First-principles data

r2SCAN+rVV10 run on Ge(111), with one H on each top Ge atom, after adsorbing 9.6 H per nm², removal of one surface atom as GeH2(g), 1.25 nm² cell (remark: not checked against measurements; a rebuilt layer, which a real surface needn't reach; an upper bound) finished: removal energy (at the easiest site found, with any ligands taken from the surface) = 2.29 eV
rev-vdW-DF2//r2SCAN+rVV10 run on hydroxyl-terminated monoclinic ZrO₂(001) with 7.5 bridging OH/nm², loaded with 7.5 HCl/nm², removal of one surface atom as ZrCl4(g), periodic surface cell, 1.07 nm² in area (remark: not checked against measurements; a rebuilt layer, which a real surface needn't reach; an upper bound) finished: removal energy (at the easiest site found, with any ligands taken from the surface) = 2.60 eV
RPBE//r2SCAN+rVV10 run on clean SrO-terminated tetragonal SrTiO₃(001) surface after substitution of 5.0 O nm⁻² by 2 Br each, removal of one surface atom as SrBr2(g), periodic surface cell, 1.21 nm² in area (remark: not checked against measurements; a rebuilt layer, which a real surface needn't reach; an upper bound) finished: removal energy (at the easiest site found, with any ligands taken from the surface) = 1.75 eV
r2SCAN+rVV10 run on F/Cu(100) with 3.9 F atoms nm⁻² adsorbed on the originally clean surface, removal of one surface atom as CuF(g), periodic surface cell, 1.01 nm² in area (remark: not checked against measurements; an upper bound) finished: removal energy (at the easiest site found, with any ligands taken from the surface) = 4.11 eV
r2SCAN+rVV10 run on initially bare Si(111), with adatoms and rest atoms (2×2), after adsorbing 3.9 HCl per nm², removal of one surface atom as SiCl(g), 1.53 nm² cell (remark: not checked against measurements; a rebuilt layer, which a real surface needn't reach; an upper bound) finished: removal energy (at the easiest site found, with any ligands taken from the surface) = 6.37 eV